Computed values

With r²SCAN+rVV10, we obtain for the reaction GeH3* → GeH2* + H* (decomposition of an adsorbed fragment; the group's H moves to a surface Si atom that is two bonds from its site, and its Ge atom bonds to a surface Si atom that is bonded to its site) at the two atoms of one dimer (Si-GeH3 and Si-H) on otherwise clean Si(001)-2×1, strained by −3.0% in its plane (2.22 nm² cell) (remark: a bare dimer is flat rather than buckled in some state) a zero-point vibrational energy correction to the barrier height of -0.11 eV.
Calculations on the gas-phase dissociation WO2(OiPr)2⁺ → WO(OiPr)2 + O⁺ with ωB97M-V//ωB97X-D3(BJ) (remark: not checked against measurements) yield an energy of dissociation at 0 K of 10.84 eV.